Calculations on the gas-phase dissociation TeMeCl⁻ → TeMe⁻ + Cl with ωB97M-V//ωB97X-D3(BJ) (remark: not checked against measurements) yield a dissociation energy D_0 of 2.47 eV.
With r2SCAN meta-GGA, we obtain for Be on Al's site in CuAu-ordered GaAlAs2 (P-4m2) (an ordered alloy) a Bader charge of the Be atom in charge state -1 of 1.58 e.
Calculations on gaseous TiI2⁻ (quartet, anion of: titanium diiodide) with ωB97X-D3(BJ) (remark: a ground state's spin is unsure) yield a zero-point vibrational energy of 0.029 eV.
With B2GP-PLYP-D3(BJ)//ωB97X-D3(BJ), we obtain for Cl⁺ fragment ion production via e⁻ + IrHCl2 → IrHCl + Cl⁺ + 2e⁻ in the gas phase (remark: not checked against measurements) a minimum energy thermochemically required for the reaction at 0 K of 16.65 eV.
Calculations on polar orthorhombic HfO2 (space group 29) with cation-site Y at 6.25% and compensating O vacancies on 1.56% of the O sublattice ((111) film at +1% biaxial strain, one quasi-random Hf30Y2O63 cell) with r2SCAN+rVV10 yield a Z*(Y), mean of 3.95 e, a Z*(Hf), mean of 5.17 e and a Z*(O), mean of -2.59 e.
With HSE06 ΔSCF on r2SCAN+rVV10 geometries, we obtain for a Si atom (in H9NSi3; bonded to 3 H and N) of reacted trisilylamine (rearranged) on bare MgO(100) (coverage 0.71 per nm²) (remark: not checked against measurements; other products may be lower) a Si 2p3/2 binding energy shift relative to Si bonded to 3 H and N in gas-phase SiH3(NSi2H6) of -2.07 eV.
Calculations on N$_{2}$H$_{4}$* → NH$_{2}$NH* + H* on Mo(110) precovered with 12.5 NH/nm² (lateral cell area: 1.12 nm²) with harmonic transition-state theory on r2SCAN+rVV10//rev-vdW-DF2 (remark: the same calculation in rev-vdW-DF2 missed its lab check on clean surfaces' barriers; the barrier may be too high, as the path starts above the reactants' lowest state; any barrier to entering the layer is left out) yield a log10 of the reactive uptake coefficient at 300 °C, excluding site blocking by the layer of -5.2.
Experiment gives CoSi2 (Fm-3m) a formation enthalpy of -103 kJ/mol. With rev-vdW-DF2 in VASP, we obtain for fluorite-type CoSi2 (Fm-3m) a formation energy from the elements of -0.5 eV atom⁻¹.
With ωB97M-V//ωB97X-D3(BJ), we obtain for the gas-phase ligand exchange NiCp2 + Al(CH3)3 → Ni(CH3)Cp + Al(CH3)2Cp (remark: not checked against measurements; one step's saddle wasn't found in DFT) an enthalpy change from the isolated reactants to the transition state of step 1 of 2 on the S = 1 surface at 298 K of 30.2 kJ/mol.
With ωB97X-D3(BJ), we obtain for gaseous LiCp (name: (cyclopentadienyl)lithium) a Li–C distance (center to ligand) of 2.086 Å.
Calculations on a free-standing (011) slab of polar orthorhombic (Pca21) ZrO2 with 8 cation layers (polar axis c, with 1 × (3 O replaced by 2 N) on each face per 38 Å² cell) with HSE06 on r2SCAN+rVV10 geometries (remark: not checked against measurements; includes the effect of the field from its faces' net charge; it may have no barrier to the lower form; rough, as the bare film leaves this phase; only metastable) yield a reaction energy per 3 O replaced by 2 N in the bare film, consuming NH3 and releasing H2O (negative if favorable) of 4.810 eV.
Calculations on a F–N defect pair (FO–NO) in indium gallium zinc oxide (P2/m) (Ga and Zn ordered in rows, charge 0, on the O site with 2 Ga at 1.88 to 2.15 Å and 2 Zn at 1.97 Å and the O site with 2 Ga at 1.89 to 1.90 Å and 2 Zn at 1.99 to 2.34 Å, atom: N with 2 Ga at 1.86 to 1.90 Å and 2 Zn at 1.96 to 2.02 Å, part of the defect) with HSE06 ΔSCF on r2SCAN geometries (remark: such values missed their lab check) yield a N 1s XPS chemical shift vs. N on the O site (q = -1) of 0.75 eV.
With ωB97X-D3(BJ), we obtain for the gas-phase ligand exchange Cu(iPr-amd) + Zn(C2H5)2 → Cu(C2H5) + Zn(iPr-amd)(C2H5) (iPr-amd: N,N'-diisopropylacetamidinate) a length of the first reactant's copper–nitrogen bond undergoing reaction of 2.02 Å, a MBO(Cu–N) for the reacting bond in the first reactant of 0.97, a Hirshfeld charge q_Cu in reactant 1 of 0.36 e, a length of the reacting Zn–C bond in the second reactant of 1.96 Å, a Mayer bond index for the Zn-C bond that reacts in the second reactant of 0.97 and a Hirshfeld charge on Zn in the second reactant of 0.48 e.
With r2SCAN on r2SCAN+rVV10 geometries, we obtain for Sc in place of Al paired with O in place of N at the 180° domain wall on (11-20) in wurtzite AlN (the armchair inversion boundary, charge +1, defect at (0.333, 0.667, 0) and (-0.333, 0.333, 0) of the non-polar parent's cell, one defect per 107 Å² of wall, wall moving held flat) (remark: not checked against measurements; uncorrected for its images' field, which can attract the wall) a ΔE_barrier for the DW to pass the defect, overall, easier direction of 2.200 eV and an overall barrier to wall passage through the defect, higher-barrier direction of 2.232 eV.
Calculations on a Ga atom (neighbours O at 1.82, 1.83, 1.84 and 2.10 Å; nearest metal Ga at 2.83 Å; 2.32 Å from the defect) at an O vacancy (charge +1; the missing O was bonded to 3 Ga; nearest metals Ga at 1.9 Å, Ga at 2.3 Å, Zn at 2.8 Å, Ga at 3.0 Å and Zn at 3.4 Å) in amorphous ternary oxide containing gallium and zinc in a mole ratio of 1 to 1 with LAK on r2SCAN geometries (remark: not checked against measurements; a learned potential made the glass; the isotropic part lacks core polarization; this form is never the stable one in HSE06) yield a ⁶⁹Ga Fermi-contact hyperfine constant of 48.1 MHz, a principal ⁶⁹Ga hyperfine coupling constant of smallest magnitude of 44.2 MHz, a ⁶⁹Ga hyperfine principal value (intermediate in magnitude) of 44.5 MHz and a largest-magnitude ⁶⁹Ga A-tensor principal component of 55.7 MHz.
With DFT (PBEsol), we obtain for the band of the umbrella of SiH3 bonded to Si (one mode per cell) at the reacting site after the step Si2H6(g) → Si2H5* + H* (at neighbouring atoms of two dimers in one row (bare Ge and bare Ge)) on pristine Ge(001)(2×1) (2.6 nm² cell) (remark: the product may have lower forms) a harmonic frequency of 794 cm⁻¹.
Calculations on dissociative ionization of gaseous Mo(PH3) by electron impact yielding Mo⁺ + PH3 + 2 e⁻ with r2SCAN-D4//ωB97X-D3(BJ) (remark: not checked against measurements; a species has a lower, rearranged form) yield a minimum energy thermochemically required for the reaction at 0 K of 7.67 eV.
Calculations on K incorporated on the Si sublattice (KSi) in beta-trisilicon tetranitride with r2SCAN meta-GGA yield a no. of unpaired e⁻ (charge -2) of 1 and a no. of unpaired e⁻ (charge -3) of 0.0.
With a collision-limit estimate on r2SCAN-D4//PBE0-D3(BJ), we obtain for the gas-phase reaction SnMe3(NiPr2) → SnMe3 + NiPr2 (remark: not checked against measurements) a log10 of the upper-bound first-order rate constant (s⁻¹) in the high-pressure limit at 200 °C of -5.4, a log10 of the upper-bound first-order rate constant (s⁻¹) in the high-pressure limit at 300 °C of -1.0 and a log10 of the upper-bound first-order rate constant (s⁻¹) in the high-pressure limit at 400 °C of 2.0.
Calculations on interstitial magnesium at an a-type threading edge dislocation (TED) in gallium(III) nitride (P63mc) (Burgers vector 1/3⟨11-20⟩, line along [0001], glide plane (1-100), core structure: 8 ring, one defect per 10.4 Å of line) with dielectric-dependent r2SCAN hybrid on r2SCAN geometries (remark: the same calculation in r2SCAN missed its lab check in Si; the clean core has a lower form, which was corrected for; the core shifts or is rebuilt, so it depends on the defects' spacing) yield a dislocation binding energy with the Fermi level at the middle of the band gap, positive if attractive, defect charge +2 in the bulk and 0 at the dislocation core of 3.94 eV.
Calculations on the homogeneous gas-phase protolytic reaction between SiCl4 and H2O producing SiCl3OH and HCl with transition-state theory with Eckart tunneling on PW6B95-D3(BJ)//ωB97X-D3(BJ) (remark: the same calculation in ωB97M-V missed its lab check on rates) yield a log10(k∞/cm³ molecule⁻¹ s⁻¹) at 100 °C of -25.4, a log10(k∞/cm³ molecule⁻¹ s⁻¹) at 200 °C of -22.7, a log10(k∞/cm³ molecule⁻¹ s⁻¹) at 300 °C of -20.9 and a log10(k∞/cm³ molecule⁻¹ s⁻¹) at 400 °C of -19.6.
With r2SCAN with semicore states, we obtain for an O atom (bonded to 1 Ga and 3 Zn at 1.89 to 2.07 Å) in In-Ga-Zn oxide (amorphous, 1:3:2 metal atomic ratio) (defect-free, quenched sample 4) (remark: such values missed their lab check; a learned potential made the glass) a ¹⁷O quadrupolar coupling constant C_Q of -2.05 MHz.
Calculations on atomic Cl adsorbed on aminated monoclinic HfO2(001), with 3.8 bridging NH2 and 3.8 bridging OH per nm² (coverage 0.95 per nm²) with r2SCAN+rVV10 (remark: the surface is metastable, as it has a lower form) yield a q_ads (Bader, net) of -0.57 e, a vacuum energy level shift on adsorption of 0.45 eV and an absolute net spin population of the adsorbate from Hirshfeld analysis of 0.26 Bohr magnetons.
Calculations on the electron-induced heterolytic dissociation AlCl2(PH3) → AlCl2⁻ + PH3⁺ in the gas phase with CCSD(T)//ωB97X-D3(BJ) (remark: not checked against measurements) yield a minimum energy thermochemically required for the reaction at 0 K of 7.98 eV.
Calculations on the reaction Ti(CH3CH(CH3)O)2* → Ti(CH3CH(CH3)O)(CH3C(CH3)O)* + H* on N/Ti-terminated TiN(100) with rev-vdW-DF2 (remark: this method puts whole depositions too far uphill) yield a reaction energy for separately adsorbed reactants and products of 1.11 eV.
With r2SCAN-D4//ωB97X-D3(BJ), we obtain for the gas-phase reaction Al(CH3)3 + Si(NH2)(OSiH3)3 → Al(NHSi(OSiH3)3)(CH3)2 + CH4 (second reactant: a molecular model of an amino group on oxide; surface modeled: silicon oxynitride) (remark: not checked against measurements; the new group bends back onto the metal, which a surface may not allow) a ΔHr(T = 298 K) of -124.1 kJ/mol.
With rev-vdW-DF2, we obtain for HfCp(NH) adsorbed on Hf/N-terminated HfN(100) (remark: the program warned about an electronic state) a shortest Hf-N distance (adsorbate Hf, surface N) of 2.11 Å, a shortest bond between an Hf atom of the adsorbate and an Hf atom of the surface of 3.07 Å, a shortest C-Hf distance (adsorbate C, surface Hf) of 2.86 Å, a shortest N-Hf distance (adsorbate N, surface Hf) of 2.11 Å, a longest hafnium-carbon bond length in the adsorbate of 2.55 Å and a r_max(C–C), adsorbate-internal bonds of 1.43 Å.
Calculations on Sb on B's site in BN (F-43m) with HSE06 hybrid DFT yield a zero-phonon line for hole capture in charge state +1 of 3.92 eV, a Franck-Condon shift dFC for capture of a hole by a center of charge +1 of 0.99 eV, an average phonon energy for hole capture in charge state +1 of 108 meV, a lower limit of the Huang-Rhys parameter for hole capture at q = +1 of 9.1, a classical nonradiative hole-trapping barrier (defect charge +1 before capture) of 2.19 eV and an emission peak energy for radiative hole capture in charge state +1 of 2.94 eV.
With r2SCAN+rVV10, we obtain for the reaction C2H2(g) → C2H2* (addition to dangling bonds; one C atom bonds to the bare site) at a bare Si atom on otherwise H-covered (0001) surface of 4H-SiC (a neighbouring Si bears H, 0.98 nm² cell) a net Bader charge of the reacting Si atom at the saddle point of 2.21 e and a net Bader charge of the reacting C atom at the saddle point of -0.14 e.
With r2SCAN meta-GGA, we obtain for a Zn atom (bonded to 4 O at 1.96 to 2.05 Å) (the higher in coupling of 2 such) in amorphous In-Ga-Zn oxide (In:Ga:Zn = 1:1:4) (defect-free, quenched sample 4) (remark: such values missed their lab check; a learned potential made the glass) a zinc-67 quadrupolar coupling C_Q of 24.8 MHz and a quadrupolar asymmetry of 0.45.
Calculations on the splitting of surface-bound N2H4 into 2 surface-bound NH2 fragments on rhodium(111) with a pre-existing chlorine coverage of 4.0 atoms per nm² (1.01 nm² cell) with r2SCAN+rVV10//rev-vdW-DF2 (remark: the same calculation in rev-vdW-DF2 missed its lab check on clean surfaces' barriers; any barrier to entering the layer is left out; the slab's lower magnetic state isn't used) yield a transition-state energy relative to the gas-phase reactant of -1.29 eV.
Calculations on SiHI* → SiI* + H* on the Si-terminated Mo5Si3(110) surface with optB88-vdW//rev-vdW-DF2 (remark: not checked against measurements) yield a reaction energy for separately adsorbed reactants and products of -0.20 eV.